DFT results

formula & space group & system & functional & remark & result \\
\hline
ZrTaNb$_4$N$_6$ & P-6m2, no. 187 & - & GAM & - & mean atomic volume 11.0 Å³ per atom \\
ZrRh$_2$Li & P4/mmm, no. 123 & +1.2% shear strain between [110] and [001] & HSE12 & without LO-TO splitting & highest-frequency Γ mode without LO–TO splitting 454 cm⁻¹ \\
Ge4 S1 Se1 Te2 & R3m & 3 GPa & sX-LDA & - & calculated min. direct gap 0.608 eV \\
WNbGe$_2$ & P-6m2, no. 187 & - & GGA-PBEsol & - & bulk elastic modulus 187 GPa \\